Calculated properties

compound; symmetry; system; functional; remark; result
amorphous In-Zn oxide (In:Zn = 5:1); -; "In atom (bonded to 5 O; 3.40 Å from the defect) at an O vacancy (charge +2; the missing O was bonded to 3 In; nearest metals In at 2.5 Å, In at 2.6 Å, In at 2.6 Å, In at 3.4 Å and In at 3.4 Å)"; HSE06 on r2SCAN geometries; "such values missed their lab check, which had only other elements; a learned potential made the glass"; ¹¹⁵In nuclear quadrupole coupling constant (C_Q) 257 MHz
SiCl3N(C(CH3)(NCH(CH3)2))(CH(CH3)2) adsorbed on Ni/Si-terminated NiSi(010) (axes b < a < c); -; -; r2SCAN+rVV10//rev-vdW-DF2; "the same calculation in rev-vdW-DF2 missed its lab check on binding energies; a lower, chelated state may have been missed"; "Gibbs free energy change on adsorption (harmonic) at 200 °C and 10 Pa -0.09 eV; Gibbs free energy change on adsorption (harmonic) at 300 °C and 10 Pa 0.24 eV; Gibbs free energy change on adsorption (harmonic) at 400 °C and 10 Pa 0.56 eV"
outward hopping of atomic O at the Ru(10-10) facet; -; 10 O adatoms per cell (14.4 per nm²), the least tightly bound one going from its lowest-energy absorbed state 2.15–4.3 Å deep to the lowest-energy one up to 2.15 Å deep, the rest staying on the surface; RPBE on rescaled rev-vdW-DF2 geometries; not checked against measurements; overall classical barrier height (ZPE excluded) 1.27 eV
Cu2Al3; P-3m1; free-standing [0001] NW (diameter 0.43 nm), 5 atoms/cell, cell formula Al3Cu2; RPBE on rescaled r2SCAN geometries; -; g(E_F), electronic density of states per atom at the Fermi level 0.743 states/(eV atom)
V_O near the a-La2O3/a-SiO2 interface; -; 5.9 Å into the amorphous SiO2 from interface 1, total charge 0, reaction: Si-Si + HF → Si-F + H-Si; r2SCAN+rVV10; "one path at one site in one model; an end point may not be fully relaxed; not checked against measurements"; "forward activation energy 0.95 eV; back-reaction barrier, E_b,rev 2.79 eV; reaction energy ΔE_r (E_FS − E_IS) -1.84 eV"
bond-breaking step that turns adsorbed CH2NH into adsorbed CH2N plus hydrogen adatom on Co/Si-terminated CoSi2(110); -; -; harmonic transition-state theory on optB88-vdW//rev-vdW-DF2; the same calculation in rev-vdW-DF2 missed its lab check on barriers; "lg(k_fwd/s⁻¹) at 200 °C -0.7; lg(k_fwd/s⁻¹) at 300 °C 1.7; lg(k_fwd/s⁻¹) at 400 °C 3.4; log₁₀(k_−1/s⁻¹), reverse step, per site with θ = 1 for each reacting adsorbate, T = 300 °C 4.0; base-10 logarithm of the reactive sticking coefficient at 300 °C 0.0"
gallium zinc oxide (amorphous, 5 Ga per 1 Zn); -; "Zn atom (bonded to 5 O; 3.63 Å from the defect) at an O vacancy holding one H (charge +1; as H on metal; the missing O was bonded to 3 Ga; nearest metals Ga at 1.8 Å, Ga at 2.1 Å, Ga at 2.9 Å, Ga at 3.1 Å and Ga at 3.7 Å)"; HSE06 on r2SCAN geometries; "such values missed their lab check; a learned potential made the glass; includes a lasting rearrangement of the glass"; zinc-67 quadrupolar coupling C_Q 19.6 MHz
alpha-quartz silicon dioxide; -; P-P pair (P_{Si}–P_{Si}), total magnetization (μB): 0 for q = +2, 1 for q = +1; r2SCAN; "one charge is never the lowest (negative U); the pair isn't bound at some charges; such energies were too low in their lab check"; "vertical photoionisation energy for electron release from charge state +1 6.47 eV; vertical emission energy for radiative hole capture at charge state +1 0.13 eV"
zirconium mononitride; Fm-3m; stretched along [111], otherwise unconstrained; r2SCAN; past the first instability in r2SCAN; "interatomic distance of the most elongated Zr-N neighbor pair at 20% strain in tension 2.403 Å; interatomic distance of the most elongated Zr-N neighbor pair at 22.5% strain in tension 2.423 Å; interatomic distance of the most elongated Zr-N neighbor pair at 25% strain in tension 2.443 Å; interatomic distance of the most elongated Zr-N neighbor pair at 27.5% strain in tension 2.465 Å; interatomic distance of the most elongated Zr-N neighbor pair at 30% strain in tension 2.487 Å; interatomic distance of the most elongated Zr-N neighbor pair at 32.5% strain in tension 2.509 Å"
amorphous In-Ga-Zn oxide (In:Ga:Zn = 3:1:1); -; "O atom (bonded to 4 In; 3.23 Å from the defect) at an O vacancy with one H 2.9 Å away (charge -1; as H on metal; the missing O was bonded to 2 In, 1 Ga and 1 Zn; the metals nearest to the vacant site are In at 1.4 Å, Ga at 1.7 Å, In at 2.5 Å, Zn at 2.5 Å and In at 3.6 Å)"; LAK on r2SCAN geometries; "such values missed their lab check; a learned potential made the glass; metals trap two of the electrons, and in HSE06 such forms are almost never as stable as charge +1"; ¹⁷O QCC (C_Q) 4.54 MHz
ruthenium monoaluminide; Pm-3m; C-H interstitial pair, CsCl-structured host, 108-site supercell, separation 3.72 Å, disjoint first-neighbour shells, local environment of C: 2 Al, 4 Ru and of H: 2 Ru, 2 Al; PBEsol on rescaled r2SCAN geometries; not checked against measurements; E_b (positive if bound) 0.011 eV
beta-gallia; C2/m; Ca-In pair (Ca_{Ga}–In_{Ga}), charge state -1, at the Ga site coordinated by 6 O at 1.94–2.07 Å; r2SCAN; -; q_Bader(Ga) averaged over 2 atoms 4.1 Å from the defect center 2.00 e